[optB86b-vdW on r2SCAN geometries] Ni3Si (Pm-3m), neutral Ni vacancy (remark: not checked against measurements): formation energy referenced to bulk Ni = 1.56 eV
[B3LYP-D4/C-PCM] the first transition state in the aqueous cleavage of the Si-Ge bond of SiH2(GeH3)-GeH3 (a cluster model of SiGe) by OH⁻, 1 further explicit water, etchant at 1 mol/L, associative path; at this point: Si-O forms: length of the Si–Ge bond to the leaving group = 2.380 Å, magnitude of the imaginary frequency ν‡ = 97 cm⁻¹, d(Si–O) of the forming bond = 2.542 Å, angle between the incoming and leaving groups at the reaction center = 79 °
[DFT-r2SCAN] monoclinic (P21/c) HfO2 with Mg on 6.25% of the cation sites and compensating vacancies on 3.12% of the O sites, clamped to the polar phase's (111) plane at -2% biaxial strain, in its own lowest orientation, one quasi-random Hf30Mg2O62 cell (remark: not checked against measurements; the monoclinic phase is strongly distorted): energy relative to the polar orthorhombic Pca2_1 film = -17.2 meV per formula unit
[BEEF-vdW on rev-vdW-DF2 geometries] clean iridium (111) surface, ordered monolayer of the amine C4H11N (R-NH2 → RNH2*, R = butyl), packing density 3.93 molecules/nm², 1 per supercell (remark: this kind of calculation missed its lab check; such changes were mostly too negative): work-function modification Δϕ due to the coating = -3.03 eV